Calculated properties

[rev-vdW-DF2] α-cristobalite SiO2(101) slab bearing 4.9 single silanols (≡Si-OH) per square nanometer of surface, band of the O-H stretch of hydrogen-bonded OH bonded to Si (the higher in wavenumber of 2 such; one mode per cell) at the reacting site after the step Mg-O-H* + Hf(NMe2)4 → Mg-O-Hf(NMe2)3* + HNMe2 (earlier: MgCp2 binds at O-H and loses Cp as CpH, then H2O replaces the grafted group's Cp with OH, releasing CpH), cell area 1.6 nm² (remark: the product may have lower forms): mean internuclear distance r of the bonds taking part in the stretch = 0.986 angstrom
[DFT (PBEsol)] β-Si3N4(0001) with 6.0 NH2 and 6.0 NH per nm², band of the symmetric Si-N stretch of N bonded to Hf and two Si (mixed with the Si-N stretch of NH bonded to Hf and Si; one mode per cell) at the reacting site after the step N-H* + N-Hf(NH2)3* → (N)2Hf(NH2)2* + NH3 (earlier: HfCl4 binds at N-H and loses Cl as HCl, then NH3 replaces the grafted group's Cl with NH2, releasing HCl (three times)), 1.5 nm² cell (remark: the product may have lower forms): mean internuclear distance r of the bonds taking part in the stretch = 1.680 angstrom